Computed values

freestanding Hf$_{0.5}$Zr$_{0.5}$O$_2$ membrane with (011) faces and 7 cation layers, derived from the polar oIII polymorph (Pca2_1), P ∥ c, alternating Hf/Zr planes, unpassivated by r2SCAN+rVV10 (remark: not checked against measurements; it may have no barrier to the lower form; only metastable) => bulk-normalized polar displacement at the slab center (component along the bulk polarization) 67 %, magnitude of the in-plane cation off-centering relative to the anions at the slab center 0.209 Å, polar displacement of cations relative to anions at the film center, toward the positive surface 0.070 Å
a free-standing (011) film of 8 cation layers cut from polar orthorhombic (Pca21) HfO2, polar axis c, with 1 × (F⁻ added on the positive face and O replaced by F on the negative face) per 37 Å² cell by r2SCAN+rVV10 (remark: not checked against measurements) => bulk-normalized polar displacement at the slab center (component along the bulk polarization) 106 %, magnitude of the in-plane cation off-centering relative to the anions at the slab center 0.213 Å, polar displacement of cations relative to anions at the film center, toward the positive surface 0.218 Å